Simulation summary

Sc4AsP2Se (P4/mmm) by MACE-MPA-0 (machine-learned potential) → G_VRH 67.18 GPa, Young's modulus (Voigt–Reuss–Hill average) 162.5 GPa, highest Γ-point phonon frequency of the simulation cell 281.9 cm⁻¹, mixing enthalpy with respect to Pm-3m Sc4As3Se and Pm-3m Sc4P3Se 6.743 meV per atom, νH 0.209, polycrystalline longitudinal sound velocity 6.591 km s⁻¹
Zn2GeO4 (I-42d) by DD-PBE0 → computed VBM–CBM gap 4.59 eV; vs experimental value: Zn2GeO4 (R-3): band gap 4.68 eV